Calculated properties

Y4Ru4Ga (space group C2/m) by r2SCAN → average distance between Ru and its 2 nearest neighbours 2.444 Å